DFT results

As in place of Si at the WSi2(110) (tetragonal) / TaN(0001) (WC-type, Ta-terminated) coincidence interface (Si-site substitutional solute 3.4 Å off the interface plane, 1 solute per 0.71 nm², 4:9 surface-cell ratio, 0.2° in-plane rotation, TaN under 3.1% and 2.3% strain) was studied in DFT (r2SCAN) (remark: not checked against measurements; an idealized interface, with no sites tried inside the TaN), where its segregation energy E_seg (zero: solute substituting in bulk WSi2, negative: bound) equals -0.28 eV.